In-Ga-Zn oxide (amorphous, 5:1:3 metal atomic ratio), O vacancy (charge +1; the missing O was bonded to 4 In; nearest metals In at 2.0 Å, In at 2.3 Å, In at 2.4 Å, In at 2.6 Å and In at 3.7 Å)
functional: HSE06 on r2SCAN geometries
remark: not checked against measurements; a learned potential made the glass; it may ionize in a larger cell; this form is never the stable one in HSE06
In, Ga and H hyperfine-induced ESR width (SD of the full spectrum about its centre): 369.2 mT
rms width of the whole ESR spectrum from In, Ga and H hyperfine coupling with the dominant nucleus omitted: 24.3 mT
participation ratio (PR) of the spin density as a fraction of a roughly 170-atom cell: 0.035

gaseous PMe, name: methylphosphorus
functional: ωB97M-V//ωB97X-D3(BJ)
ΔE for cation relaxation from the neutral equilibrium structure: -0.15 eV
anion relaxation energy (E_relaxed − E_neutral geometry): -0.04 eV

the gas-phase dissociation Pt(CO)3(PH3) → Pt(CO)3 + PH3
functional: PBE0-D3(BJ)//ωB97X-D3(BJ)
remark: not checked against measurements
BDE(0 K): 0.75 eV

rock salt GaN with Mg on 12.5% of the cation sites and Zr on 12.5% of the cation sites, stress-free, one quasi-random Ga36Mg6Zr6N48 cell
functional: r2SCAN+rVV10
effective coordination number (ECN) of Ga: 5.9
average bond distance of Ga to its bonded neighbors: 2.119 angstrom
effective coordination number (ECN) of Zr: 5.9
average bond distance of Zr to its bonded neighbors: 2.186 angstrom
effective coordination number (ECN) of Mg: 5.9
average bond distance of Mg to its bonded neighbors: 2.194 angstrom

diamond cubic elemental silicon (space group Fd-3m, No. 227), C at a substitutional site paired with Cu in an interstitial position, net spin 1 μB at charge 0 and 0 μB at charge -1, in a metastable form at charge 0
functional: HSE06
remark: one charge is never the lowest (negative U); the pair isn't bound at some charges
(0/−1) acceptor level above the valence band: 0.65 eV
(0/−1) acceptor level below the conduction band: 0.49 eV

In-Ga-Zn oxide (amorphous, 4:2:3 metal atomic ratio), In atom (neighbours O at 2.09, 2.18, 2.22, 2.27 and 2.43 Å; H at 1.80 Å; nearest metal In at 3.08 Å; 1.8 Å from the defect) at an O vacancy holding two H (charge +2; as one H on metal and a hydroxyl; the missing O was bonded to 3 In; nearest metals In at 2.1 Å, In at 2.5 Å, Zn at 2.8 Å, In at 2.9 Å and Zn at 3.4 Å)
functional: r2SCAN
remark: such values missed their lab check, which had only other elements; a learned potential made the glass
quadrupole coupling constant C_Q of ¹¹⁵In: 346 MHz
η (EFG): 0.19

gaseous CFClBr2, name: dibromochlorofluoromethane
functional: r2SCAN-D4//ωB97X-D3(BJ)
remark: this method's mean absolute error is over its lab check's limit
vertical ionization potential: 10.26 eV

Ge–O bond cleavage in GeCl(OH)2-OGeH3 (a cluster model of GeO2) by H3PO4 in aqueous solution, 3 further explicit waters, etchant at 1 mol/L, associative path
functional: ωB97M-V/C-PCM//B3LYP-D4
remark: this method missed its lab check; the change with temperature is unreliable; rough, as its top isn't a saddle
log₁₀(k_TST/s⁻¹) per bond (80 °C, [etchant] = 1 M): 2.4
log₁₀(k_TST/s⁻¹) per bond (160 °C, [etchant] = 1 M): 2.1

wurtzite-structure Ga0.75Sc0.25N with 16.7% of its cation sites occupied by B, stress-free, one quasi-random Ga28Sc12B8N48 cell
functional: LDA
remark: the same calculation in r2SCAN+rVV10 missed its lab check
ordinary component of the high-frequency dielectric tensor, E ⊥ c: 6.30
ε∞ parallel to c: 6.47

antipolar orthorhombic (Pbca) Hf0.5Zr0.5O2 doped with 6.25 cat.% Ge, clamped to the polar phase's (001) plane at -3% biaxial strain, in its own lowest orientation, one quasi-random Hf15Zr15Ge2O64 cell
functional: r2SCAN+rVV10
volume per cation site: 32.66 Å^3
average in-plane stress (positive = tensile, negative = compressive): -2.3 GPa

the aqueous reaction NH2OH + In(OH)2(OIn(OH)2(H2O))(H2O) → In(OH)2(ONH2)(H2O) + In(OH)3(H2O), undissociated molecules at 1 mol/L in pure water, no explicit solvent
functional: ωB97M-V/C-PCM//B3LYP-D4
remark: checked against only a few measurements
reaction Gibbs energy ΔrG at 25 °C: 23.8 kJ/mol

alpha-GeTe (space group R3m), interstitial Ti
functional: r2SCAN+rVV10 with HSE06 band edges
remark: a lower state may be missing; such peaks were too low in GaN; this method missed its lab check on levels
emission peak energy for radiative hole capture in charge state +1: 0.38 eV

amorphous oxide of In and Zn in the atomic ratio 2:1, Zn atom (bonded to 4 O; to 5 O without the defect; 3.92 Å from the defect) at an O vacancy (charge +2; the missing O was bonded to 3 In; nearest metals In at 2.1 Å, In at 2.6 Å, In at 3.4 Å, In at 3.5 Å and In at 3.5 Å)
functional: LAK on r2SCAN geometries
remark: such values missed their lab check; a learned potential made the glass
⁶⁷Zn quadrupolar coupling constant C_Q: 15.3 MHz

amorphous TiO2 with 4.1 OH per 100 Å² of surface, reaction O-H* + Ru(tmm)(CO)3 → O-Ru(CO)3(tmm·H)* (Ru(tmm)(CO)3 = tricarbonyl(trimethylenemethane)ruthenium) at a full inhibitor layer of acetylacetone (enol) (bound by Hacac + OH* → C5H7O2* + H2O; 2.0 per nm²), less one molecule per cell,, 1.46 nm² cell
functional: ωB97M-V//r2SCAN+rVV10
remark: not checked against measurements; one patch of a glass that a learned potential made
ΔE‡ relative to the separated reactants: 0.28 eV
energy barrier with respect to the adsorbed state: 1.13 eV
ΔE_rxn (separated reactants → adsorbed products): -0.68 eV

the reaction CH2CHCHC* → CHCHCHC* + H* on Al-terminated RuAl(100)
functional: harmonic transition-state theory on rev-vdW-DF2
remark: this method missed its lab check on barriers
log10 of the forward rate coefficient in s⁻¹ at 200 °C: 2.0
log10 of the forward rate coefficient in s⁻¹ at 300 °C: 4.0
log10 of the forward rate coefficient in s⁻¹ at 400 °C: 5.4
log10(k_rev/s⁻¹) at 300 °C, per site at unit coverages: 7.3

rutile TiO2 with 2 Ga for Ti and 1 O vacancy in 16 formula units, lowest arrangement found, stress-free, space group Cm, the ideal rutile cell's axes a ≤ b
functional: PBEsol
remark: not checked against measurements; functionals disagree on how polar it is; undoped rutile TiO2 comes out much too soft; includes local shifts around the defects
mean polar displacement Δ_Ti along a: 0.020 angstrom
average Ti polar off-centering along b: 0.020 angstrom
average Ti polar off-centering along c: 0.057 angstrom